Simulation summary

We ran DD-PBE0 on HSE06 geometries on W on Hf's site next to interstitial H in HfZrO4 [Pc] (polar orthorhombic phase, Hf and Zr in alternate (001) planes, charge +1, spin 1, about C1 symmetry, nucleus: Zr with 7 O at 2.03 to 2.27 Å, 3.37 Å from the atom with the most spin) (remark: hardly checked against measurements for such a metal; the isotropic part lacks core polarization) and found that its axial ⁹¹Zr hyperfine coupling b (A∥ = a + 2b) is -0.35 MHz.
We ran PBEsol on HSE06 geometries on In on Zr's site in monoclinic ZrO2 [P21/c] (charge 0, spin 1/2, about C1 symmetry, nucleus: Zr with 7 O at 2.09 to 2.20 Å, 2.09 Å from the atom with the most spin) (remark: a lower, rearranged state exists; the isotropic part lacks core polarization) and found that its axial ⁹¹Zr hyperfine coupling b (A∥ = a + 2b) is -0.41 MHz.